* triclinic C₃₈H₁₂F₁₀N₄ [P-1, #2]: r2SCAN+rVV10 heat of formation -0.21 eV atom⁻¹